First-principles data

NbV$_{5}$W$_{4}$ (No. 123), (101) face, slab thickness = 12.0 Å by DFT-r2SCAN → surface energy 3.3 J/m2